Sc6AsS5 [C2/m], (010)-oriented surface, thickness t = 11.0 Å / BEEF-vdW (remark: doubtful: it includes the strain energy of another functional's geometry) / specific surface energy: 1.01 J/m2
GaAgMg2Se4 [I-42m], (100)-oriented surface, thickness t = 14.9 Å / mBEEF (remark: doubtful: it includes the strain energy of another functional's geometry) / specific surface energy: 0.69 J/m2
IrB2 [Pmmn], (001)-oriented surface, thickness t = 8.0 Å / MS-PBEl / specific surface energy: 2.49 J/m2
MoW2Ta [Imm2], (010)-oriented surface, thickness t = 11.2 Å / vdW-DF3-opt1 (remark: doubtful: it includes the strain energy of another functional's geometry) / specific surface energy: 3.31 J/m2
MgPb2SSe2 [P3m1], (11-20) surface, 10.2 Å film / SCAN+rVV10 (remark: doubtful: it includes the strain energy of another functional's geometry) / specific surface energy: 0.50 J/m2
SnInAg [F-43m], (110)-oriented surface, thickness t = 9.3 Å / GGA-PBEsol / specific surface energy: 0.58 J/m2
L12 PtFe3 [Pm-3m], (311)-oriented surface, thickness t = 4.4 Å / HSE06 (remark: doubtful: it includes the strain energy of another functional's geometry) / specific surface energy: 1.93 J/m2
CoPS [P21/c], (010) surface, 10.7 Å film / SG4 (remark: doubtful: it includes the strain energy of another functional's geometry) / specific surface energy: 1.68 J/m2